- Pca2_1 Hf0.5Zr0.5O2 (011) slab in vacuum (8 cation layers), polar axis c, Hf and Zr in alternate planes, at +3% biaxial strain, bare, faces named by its polarization as cut: PBEsol on r2SCAN+rVV10 geometries (remark: not checked against measurements; the film left that phase as it relaxed, and what it became depends on the search) surface excess energy per unit area, averaged over both sides and referenced to the equally strained crystal 1.282 J m⁻², energy relative to the unstrained bulk monoclinic (P21/c) phase 519.8 meV per cation, vacuum level step across the film (positive-polarization side minus negative-polarization side) 0.00 eV
- substrate-free ZrO2 film 8 cation layers thick, cut parallel to the (101) plane of the non-polar Pbcn crystal, indexed with a = 5.0 Å, b = 5.6 Å, c = 5.2 Å, no adsorbates: HSE06 on r2SCAN+rVV10 geometries (remark: not checked against measurements; the Pbcn crystal isn't quite a minimum; the film left that phase as it relaxed, and what it became depends on the search) surface excess energy per unit area relative to the parent crystal, averaged over both sides 1.078 J m⁻², ΔE vs. bulk monoclinic (P21/c) 453.1 meV per cation, absolute difference in E_vac between the top and bottom surfaces 0.01 eV